SOGGA11 gives silver incorporated on the tantalum sublattice (Ag_Ta) in D022 TaPd3 [I4/mmm] (on 1 of 9 sublattice sites) (remark: doubtful: it includes the strain energy of another functional's geometry) a substitutional energy of 1.7 eV.
optPBE-vdW gives Mn5Ge [Cmmm] (remark: doubtful) a density of states within about 0.2 eV of the Fermi energy of 1.125 states/eV per atom, a spin polarisation of the electronic states near the Fermi level of 8.75 % and a largest single-site spin moment (m_max) of 2.436 μ_B.
rev-vdW-DF2 gives Lu4In2C3At6 [C2/m] a cell volume per atom of 26 A^3/atom.
HSE12s gives the (11-20) surface of NiCu5 [P-3m1] (3.8 Å thick layer) a computed band-gap energy of 0.0 eV.
PET-OMAD-S+D3(BJ) (machine-learned potential) predicts that WMoS2Te2 [P2/m] has a cell volume per atom of 20 A^3/atom.
LDA predicts that BaSrCa2Cu2N2 [Amm2] (remark: doubtful: it includes the strain energy of another functional's geometry) has a formation energy from the elements of -0.6 eV/atom.
PBEsol+SOC predicts that a neutral hydrogen self-interstitial (H_i) in FrNaH2 [P4/nmm] (32-atom supercell) (remark: doubtful: the cell's symmetry or starting geometry may have kept it from a lower structure) has a net spin magnetic moment per cell of 0.996 μ_B.
GGA-PBEsol predicts that lithium incorporated on the vanadium sublattice (Li_V) in MAX-phase V2GaC (on 1 of 16 sublattice sites) has a density of states within about 0.4 eV of the Fermi energy of 0.535 states/eV per atom.
GGA-PBEsol gives the (100) surface of FePdP [P4/nmm] (9.0 Å film) a net spin moment of 0.2 Bohr magnetons per atom.
HSE predicts that zinc incorporated on the copper sublattice (Zn_Cu) in ZrRh2Cu [P4/mmm] (on 1 of 8 sublattice sites) has a substitutional energy of -1.1 eV.
HSE predicts that silicon incorporated on the arsenic sublattice (Si_As) in Cs2RbAsF6 [Fm-3m] (on 1 of 4 sublattice sites) has a computed largest energy gap near the Fermi level of 5.495 eV and a computed HOMO-LUMO energy gap ΔEHL of 0.000 eV.
r2SCAN+SOC gives CaPdIn2 [Cmcm] (remark: doubtful: it includes the strain energy of another functional's geometry) a formation energy from the elements of -0.7 eV/atom.
r2SCAN+D4 gives the (110) surface of Na5Cl4Br [C2/m] (3.8 Å film) an electron affinity of 1.9 eV.
N12 predicts that VIn15 [C2] (distant pair) (remark: doubtful: it includes the strain energy of another functional's geometry) has an E(pair) − E(isolated defects) of -0.223 eV.
GGA-PBEsol predicts that LaSnSe [P4/nmm] has a formation energy from the elements of -1.4 eV/atom.
HSE predicts that the (010) surface of Ca7Pd2Au2 [Imm2] (15.2 Å thick layer) has a density of states within about 0.2 eV of the Fermi energy of 0.484 states/eV per atom.
GGA-PBEsol predicts that the (110) surface of LaY2Cu [P4/mmm] (9.9 Å thick layer) has a density of states within about 0.2 eV of the Fermi energy of 1.123 states/eV per atom.
GGA-PBEsol gives the (001) surface of Co2SnGe [P21/c] (13.4 Å thick layer) a surface energy σ of 2.2 J m⁻².
GGA-PBEsol predicts that a slab cut parallel to the (110) plane of MgYAuAg (approx. thickness 7 Å, In instead of the outermost Ag) has a density of states within about 0.2 eV of the Fermi energy of 0.670 states/eV per atom.
rev-vdW-DF2 gives the (100) surface of SrScHfPt2 [I-4m2] (9.1 Å thick layer) a workfunction of 3.5 eV.
v2-sregTM gives neutral antisite zirconium on the titanium sublattice (Zr_Ti) (site 3 of 3) in ZrTiN2 [P4mm] (48-atom supercell) a density of states within about 0.4 eV of the Fermi energy of 0.392 states/eV per atom.
MS0 gives bismuth incorporated on the selenium sublattice (Bi_Se) in Be3ZnSe4 [P-43m] (on 1 of 32 sublattice sites) a net spin magnetic moment per cell of 0.997 μ_B and a largest single-site spin moment (m_max) of 0.266 μ_B.
r2SCAN+rVV10 predicts that bismuth incorporated on the selenium sublattice (Bi_Se) (site 4 of 4) in Pt4SSe4Te3 [P1] (on 1 of 8 sublattice sites) (remark: doubtful: it includes the strain energy of another functional's geometry) has a substitutional energy of 0.3 eV.
HSE predicts that neutral antisite silver on the cesium sublattice (Ag_Cs) in Cs2LuAgCl6 [Fm-3m] (40-atom supercell) has a computed largest energy gap near the Fermi level of 4.809 eV and a computed HOMO-LUMO energy gap ΔEHL of 4.809 eV.
PBEsol+D3 gives the (100) surface of Cd2Hg3Te5 [Imm2] (6.9 Å thick layer) an ionisation energy of 5.0 eV.
GGA-PBEsol predicts that the neutral magnesium vacancy (V_Mg) in MgY4Ga3 [P4/mmm] (32-atom supercell) has a density of states within about 0.4 eV of the Fermi energy of 0.592 states/eV per atom.
MS1 gives Hg2GePbP4 [I-4] a cell volume per atom of 25 A^3/atom.
GGA-PBEsol gives Fe4CoPt [P2/m] a density of states within about 0.4 eV of the Fermi energy of 0.857 states/eV per atom, a spin polarisation of the electronic states near the Fermi level of -50.74 % and a largest single-site spin moment (m_max) of 2.658 μ_B.
r²SCAN gives a neutral As vacancy in SrBe2PAs [I4mm] (25-atom cell, from the pure elements) an E_form of 3.3 eV.
GGA-PBEsol gives thallium incorporated on the tin sublattice (Tl_Sn) in NaCl-type SnSe (on 1 of 16 sublattice sites) (remark: doubtful) a substitutional energy of 0.1 eV.
PBEsol+D3(BJ) predicts that the (010) surface of AgCdInSe3 [Cm] (8.5 Å thick layer) has an ionisation energy of 5.5 eV.
r²SCAN gives silicon incorporated on the arsenic sublattice (Si_As) (next to 1 Al and 3 Ga) in GaAl2As3 [P3m1] (on 1 of 12 sublattice sites) (remark: doubtful) a net spin magnetic moment per cell of 0.221 μ_B and a largest single-site spin moment (m_max) of 0.026 μ_B.